At the LDA level, CdSn3O4 (P4mm) shows a mean atomic volume of 16.6 A^3/atom.

At the PBE level, In2GaSbAs2 (Imm2) shows a heat of formation of -0.22 eV atom⁻¹.